First-principles data

formula; space group; functional; result
rubidium barium yttrium chloride (RbBaYCl₆); P-31c; r2SCAN+rVV10; "mean Bader charge (Rb) 0.88 e; mean Bader charge (Ba) 1.63 e; mean Bader charge (Y) 2.19 e; mean Bader charge (Cl) -0.78 e"
TiTaGe2Sb2; P4mm; r²SCAN; "mean Bader charge (Ti) 1.29 e; mean Bader charge (Ta) 1.05 e; mean Bader charge (Ge) -0.52 e; mean Bader charge (Sb) -0.65 e"
FePd3; R-3m; r²SCAN; "mean Bader charge (Fe) 0.58 e; mean Bader charge (Pd) -0.19 e"
Hf2ZrTiN; P4/mmm; r²SCAN; "mean Bader charge (Hf) 0.53 e; mean Bader charge (Zr) 0.83 e; mean Bader charge (Ti) 0.23 e; mean Bader charge (N) -2.12 e"
LiUI6; P-31m; r2SCAN+rVV10; "mean Bader charge (Li) 0.90 e; mean Bader charge (U) 1.96 e; mean Bader charge (I) -0.48 e"
Y-Co-Ru compound Y₃Co₃Ru; Cmcm; r²SCAN; "mean Bader charge (Y) 1.50 e; mean Bader charge (Co) -1.06 e; mean Bader charge (Ru) -1.32 e"
Ni-V-Ga compound Ni₂VGa; I4/mmm; r²SCAN; "mean Bader charge (Ni) -0.57 e; mean Bader charge (V) 1.08 e; mean Bader charge (Ga) 0.06 e"
barium silver gold selenide (BaAgAuSe₂); Cmme; r2SCAN+rVV10; "mean Bader charge (Ag) 0.34 e; mean Bader charge (Ba) 1.44 e; mean Bader charge (Au) -0.07 e; mean Bader charge (Se) -0.86 e"
calcium scandium bismuth oxide (Ca₂Sc₄Bi₃O₂); I4/mmm; r²SCAN; "mean Bader charge (Ca) 1.39 e; mean Bader charge (Sc) 1.49 e; mean Bader charge (Bi) -1.91 e; mean Bader charge (O) -1.51 e"
Pd-Ga-Bi compound Pd₈GaBi₂; C2/m; r²SCAN; "mean Bader charge (Pd) -0.23 e; mean Bader charge (Ga) 0.69 e; mean Bader charge (Bi) 0.58 e"
InNbB2O6; Pmn21; r²SCAN; "mean Bader charge (In) 0.88 e; mean Bader charge (Nb) 2.93 e; mean Bader charge (B) 2.43 e; mean Bader charge (O) -1.44 e"
Ba-Pd-Ga compound BaPd₆Ga₄; P-6m2; r²SCAN; "mean Bader charge (Ba) 1.23 e; mean Bader charge (Pd) -0.46 e; mean Bader charge (Ga) 0.39 e"
Ba-Mg-Ag compound BaMg₂Ag₃; Cmcm; r²SCAN; "mean Bader charge (Ba) 1.27 e; mean Bader charge (Mg) 1.40 e; mean Bader charge (Ag) -1.35 e"
Ti-Pd-Al compound Ti₃Pd₁₂Al; P4/mmm; r²SCAN; "mean Bader charge (Ti) 1.59 e; mean Bader charge (Pd) -0.53 e; mean Bader charge (Al) 1.64 e"
zirconium tantalum nitride (Zr₃TaN₂); Cmcm; r²SCAN; "mean Bader charge (Zr) 1.27 e; mean Bader charge (Ta) 0.09 e; mean Bader charge (N) -1.94 e"
TiPdPtCu; I-4m2; r²SCAN; "mean Bader charge (Ti) 1.60 e; mean Bader charge (Pd) -0.55 e; mean Bader charge (Pt) -1.08 e; mean Bader charge (Cu) 0.03 e"